First-principles data

the reaction Ru(hfac)2(CO)2* → Ru(hfac)2(CO)* + CO* on Ru(0001) precovered with 12.6 Si per nm², 1.59 nm² cell, hfac: hexafluoroacetylacetonate
functional: r2SCAN+rVV10//rev-vdW-DF2
remark: the same calculation in rev-vdW-DF2 missed its lab check on clean surfaces' barriers; the layer has a lower arrangement that the search missed; the surface itself rearranges; the search may have missed a lower arrangement of the layer
transition-state energy relative to the gas-phase reactant: -0.44 eV